First-principles data

Q: What does r²SCAN+rVV10 give for rhombohedral YInSe2 (space group #166)?
A: The shear modulus μ is 25 GPa and the E-modulus is 63 GPa.